At the r²SCAN level, Nb$_5$Ga$_2$Sn [Fmmm, #69] shows a colour CIELAB (L*) of 78, a colour CIELAB (a*) of 0.00, a colour CIELAB (b*) of 1 and a colour CIELAB (C*) of 1.
At the r²SCAN level, SrAg$_6$In$_6$ [Immm, #71] shows a colour CIELAB (L*) of 89, a colour CIELAB (a*) of 0.00, a colour CIELAB (b*) of 3 and a colour CIELAB (C*) of 3.
At the r²SCAN level, BaAg$_3$ [R-3m, #166] shows a colour CIELAB (L*) of 81, a colour CIELAB (a*) of 2, a colour CIELAB (b*) of 3 and a colour CIELAB (C*) of 4.
According to r2SCAN+rVV10, TaTe$_2$ [R-3m, #166] has a colour CIELAB (L*) of 62, a colour CIELAB (a*) of 6, a colour CIELAB (b*) of 4 and a colour CIELAB (C*) of 7.